First-principles data

ScInGaCrO6 in R3, rhombohedral
functional: DFT (PBEsol)
elastic tensor component C44: 85.09 GPa
ω_max(Γ) of the simulation cell: 643.4 cm^-1
largest local spin magnetic moment μ_spin: 2.488 μ_B
excess enthalpy over a mechanical mixture of R3 ScIn2CrO6 and R3 ScGa2CrO6: 2.014 meV/atom
Poisson's ratio ν_H in the Hill approximation: 0.318
longitudinal sound velocity v_l (polycrystalline): 7.284 km s⁻¹

URuB4 in Cmmm, orthorhombic
functional: HISS
average DOS within approximately ±0.4 eV of the Fermi level: 0.221 states/eV per atom

TaW5Mo2 in I4/mmm, tetragonal, neutral vacancy on the Ta sublattice, calculated in a cell of 32 atoms
functional: DFT (PBEsol)
average DOS within approximately ±0.4 eV of the Fermi level: 0.530 states/eV per atom

Mg2Pb3S3Se2 in R3m, rhombohedral
functional: DFT (PBEsol)
lowest zone-center optical phonon frequency (negative if imaginary): 36.55 cm^-1

TaNb2P3 in Cm, monoclinic, neutral H interstitial, 48 atoms per supercell, pure elements as reference
functional: r2SCAN+SOC
remark: doubtful: it includes the strain energy of another functional's geometry
formation energy E_f: -0.13 eV

RuFeIrSi in F-43m
functional: PET-OMat-S (machine-learned potential)
mean atomic volume: 13.1 Å³/atom

TiMo8 in I4/mmm, tetragonal
functional: EAM (force field)
mean atomic volume: 15.8 Å³/atom

VRu3Ge2 in P4/mmm, tetragonal, (101) facet, slab thickness = 11.3 Å
functional: HSE06 hybrid DFT
remark: doubtful: it includes the strain energy of another functional's geometry
E_surf: 2.47 J/m^2

PtPd2Al in I4/mcm, tetragonal, (101) facet, slab thickness = 6.7 Å
functional: HSE06 hybrid DFT
remark: doubtful: it includes the strain energy of another functional's geometry
E_surf: 1.55 J/m^2

BaGe2Sb2 in C2/m, monoclinic
functional: SevenNet-0 (machine-learned potential)
G_H: 9.16 GPa
E_VRH: 24.74 GPa
Poisson's ratio ν_H in the Hill approximation: 0.351
longitudinal sound velocity v_l (polycrystalline): 2.688 km s⁻¹
speed of sound (shear waves, polycrystal): 1.290 km s⁻¹
elastic Debye temperature θ_D: 136.4 K

YCu2Sb2S2O4 in I4/mmm, tetragonal, neutral Sb-on-Cu antisite, calculated in a cell of 44 atoms
functional: r2SCAN+D3(BJ)-ATM+SOC
average DOS within approximately ±0.4 eV of the Fermi level: 0.215 states/eV per atom

Mn3PtS8 in R-3m, neutral Pt-on-S antisite (next to 3 Mn), 24-atom cell
functional: rVV10
average outward displacement of the defect's nearest neighbors: -0.015 Å
greatest distance moved by any host atom: 0.067 Å